Calculated properties

[r2SCAN] SnS, doped with 10^19.08 cm⁻³ Na, grown at 310 °C with anion share 1 (remark: an upper limit): log10 of the compensating charge concentration in cm⁻³ = 12
[r2SCAN] WS2 doped to 10^20.5 cm⁻³ with niobium and grown at 1100 °C with the anion chemical potential a fraction 0.77 of the way from the anion-poor to the anion-rich limit (remark: an upper limit): log10 of the compensating charge concentration in cm⁻³ = 12